DFT results

Task: estimate the r2SCAN+rVV10 result for a free-standing GeO2(001) thin film (rutile, P42/mnm, 10 cation layers) (clean surface) (remark: not checked against measurements).
Answer: mean bond length in cation layer 1 (counted from the surface, mean of both faces) 1.791 Å, mean bond length in cation layer 2 (counted from the surface, mean of both faces) 1.933 Å, mean bond length in cation layer 3 (counted from the surface, mean of both faces) 1.887 Å, mean bond length in cation layer 4 (counted from the surface, mean of both faces) 1.893 Å and mean bond length in cation layer 5 (counted from the surface, mean of both faces) 1.886 Å

Q: What does optB88-vdW//rev-vdW-DF2 give for RuZn3 (I4/mmm) (remark: not checked against measurements)?
A: The harmonic enthalpy of formation at 298 K is -0.131 eV/atom.

Task: estimate the HSE06-D3(BJ)//r2SCAN+rVV10 result for the reaction In(CH3)3(g) + H* → In(CH3)2* + CH4(g) (exchange with a surface group; the molecule's C atom bonds to the surface group's H atom, and the rest of the molecule stays on the surface) at a surface N atom on H-covered AlN(000-1) (H on three top atoms in four, 1.00 nm² cell) (remark: not checked against measurements).
Answer: adsorption energy before reaction (negative if bound) -1.97 eV, reaction energy (from the separated reactants to the separated products) -1.46 eV, reaction energy (from the separated reactants to the adsorbed products, before desorption) -1.70 eV and desorption energy of the gaseous product 0.24 eV

Q: What does rev-vdW-DF2 on r2SCAN+rVV10 geometries give for one iron atom on free-standing monolayer 1H-MoTe2 with oxygen in place of one tellurium of the upper face (remark: not checked against measurements; a trap on the path costs more to leave; from below, a trap on the path costs more to leave; assumes that the spin changes freely)?
A: The barrier to pass through the sheet from where it lands (from above) is 0.18 eV.

Q: What does PBEsol on HSE06 geometries give for interstitial Fe in alpha-Al2O3 (R-3c) (charge -1, spin 1/2, about C1 symmetry, nucleus: Al with 4 O at 1.78 to 2.20 Å and 1 Fe at 2.14 Å, 2.14 Å from the atom with the most spin) (remark: this charge is never the stable one)?
A: The quadrupole coupling eQVzz/h of ²⁷Al is -17.3 MHz and the net spin on the atom (in its Voronoi cell) is -0.030 electrons.

Q: What does LAK with a full core hole on r2SCAN geometries give for an O atom (neighbours In at 2.08 Å (which has 4 O), In at 2.09 Å (5 O), In at 2.21 Å (6 O); 2.28 Å from the defect) at an O vacancy (charge +2; the missing O was bonded to 4 In; nearest metals In at 2.3 Å, In at 2.3 Å, In at 2.6 Å, In at 2.6 Å and In at 3.3 Å) in amorphous In-Ga-Zn oxide (In:Ga:Zn = 4:2:3) (1 eV broadening, energy scale calibrated to ZnO's measured peak) (remark: such values missed their lab check; a learned potential made the glass)?
A: The onset of the O K-edge absorption (where the cross-section reaches 0.25 Mb) is 531.09 eV, the centroid of the O K-edge absorption (over 528 to 548 eV) is 538.14 eV, the peak energy of the O K-edge absorption (1st of 3 peaks) is 532.5 eV, the peak energy of the O K-edge absorption (2nd of 3 peaks) is 536.9 eV and the peak energy of the O K-edge absorption (3rd of 3 peaks) is 539.0 eV.

Q: What does PBE0-D3(BJ) give for the gas-phase reaction SiF2(CH3)2 → C2H6 + SiF2 (remark: not checked against measurements)?
A: The reaction enthalpy at 298 K is 218.8 kJ/mol and the reaction entropy at 298 K and 1 bar is 147 J/(mol K).

Task: estimate the transition-state theory on rev-vdW-DF2//r2SCAN+rVV10 result for the reaction AlMe2(OiPr) → AlC4H10O* + CH3* (AlMe2(OiPr) = isopropoxodimethylaluminium) on bare W(110) slab (surface cell area 1.13 nm², p = 10 Pa) (remark: this method missed its lab check on sticking probabilities; an unconfirmed saddle; the product can fall back, so it assumes a further step that takes 1 s; with estimated vibrations).
Answer: log10 of the net rate per site in s⁻¹, ignoring competing reactions (150 °C) 4.3, log10 of the net rate per site in s⁻¹, ignoring competing reactions (250 °C) 4.0, log10 of the net rate per site in s⁻¹, ignoring competing reactions (350 °C) 3.5 and log10 of the net rate per site in s⁻¹, ignoring competing reactions (450 °C) 3.0

Q: What does r2SCAN with semicore states give for an O atom (bonded to 3 In and 1 Zn at 1.96 to 2.24 Å) in amorphous 10:1:1 indium-gallium-zinc oxide (quenched sample no. 1, free of defects) (remark: such values missed their lab check; a learned potential made the glass)?
A: The quadrupole coupling C_Q of ¹⁷O is -1.69 MHz.

Q: What does rev-vdW-DF2 give for CHOH_ads on rhodium (211) (remark: some starts fell apart, so it may be short-lived)?
A: The net Bader charge on the adsorbate is -0.07 e, the work function change on adsorption (one adsorbate per 1.07 nm²) is 0.02 eV and the highest harmonic wavenumber of the adsorbate is 3261 cm-1.

Task: estimate the ωB97M-V//ωB97X-D3(BJ) result for the unimolecular dissociation pathway Zn(NCO)2⁻ → NCO⁻ + Zn(NCO) in vacuum (remark: not checked against measurements).
Answer: dissociation energy at 0 K 2.18 eV

Q: What does HSE06 give for an O–S defect pair (O_{i}–S_{Si}) in silicon (charge +1, spin 1/2, about C1 symmetry, nucleus: Si with 4 Si at 2.35 to 2.36 Å, 3.66 Å from the atom with the most spin) (remark: the isotropic part lacks core polarization)?
A: The isotropic ²⁹Si hyperfine coupling a is -31.3 MHz and the axial ²⁹Si hyperfine coupling b (A∥ = a + 2b) is -2.35 MHz.